crystal; space group; functional; result
VNiCuZn intermetallic; P4mm; r²SCAN; "elastic stiffness C11 262 GPa; elastic stiffness C12 68.9 GPa; elastic stiffness C13 139 GPa; elastic stiffness C33 206 GPa; elastic stiffness C44 113 GPa; elastic stiffness C66 36.8 GPa"
LaCo₃O₆ (lanthanum cobalt oxide); C2/m; r²SCAN+U; "elastic stiffness C11 333 GPa; elastic stiffness C12 90.4 GPa; elastic stiffness C13 85.0 GPa; elastic stiffness C22 335 GPa; elastic stiffness C23 87.9 GPa; elastic stiffness C33 277 GPa"
V₂IrC (vanadium iridium carbide); R3m; r²SCAN; "elastic stiffness C11 510 GPa; elastic stiffness C12 166 GPa; elastic stiffness C13 177 GPa; elastic stiffness C33 568 GPa; elastic stiffness C44 131 GPa; elastic stiffness C14 -5.6 GPa"
BaMgGe; P4/nmm; r²SCAN; "elastic stiffness C11 80.0 GPa; elastic stiffness C12 10.8 GPa; elastic stiffness C13 21.8 GPa; elastic stiffness C33 51.1 GPa; elastic stiffness C44 20.2 GPa; elastic stiffness C66 37.6 GPa"
BaIrIn4; Pmma; r²SCAN; "elastic stiffness C11 97.1 GPa; elastic stiffness C12 49.3 GPa; elastic stiffness C13 27.5 GPa; elastic stiffness C22 101 GPa; elastic stiffness C23 40.3 GPa; elastic stiffness C33 75.3 GPa"
Ba₉In₄H (barium indium hydride); I4/m; r²SCAN; elastic stiffness C16 -0.3 GPa
TaNb4Rh5; P4/mmm; r²SCAN; "elastic stiffness C11 387 GPa; elastic stiffness C12 138 GPa; elastic stiffness C13 180 GPa; elastic stiffness C33 398 GPa; elastic stiffness C44 109 GPa; elastic stiffness C66 29.0 GPa"
MgMnSnO4; Imma; r²SCAN+U; "elastic stiffness C44 84.1 GPa; elastic stiffness C55 69.1 GPa; elastic stiffness C66 43.0 GPa"